monoclinic IrSbAs in #14 by PET-MAD-S 1.6+D3(BJ) (machine-learned potential) -> cell volume per atom 19.8 Å³ per atom
orthorhombic TaVFe in #74 by r2SCAN meta-GGA -> cell volume per atom 13.6 Å³ per atom
TiPdNiGa in F-43m by r2SCAN meta-GGA -> cell volume per atom 13.8 Å³ per atom
Cs2TaI6 in Fm-3m by PET-OMat-S (machine-learned potential) -> cell volume per atom 46.7 Å³ per atom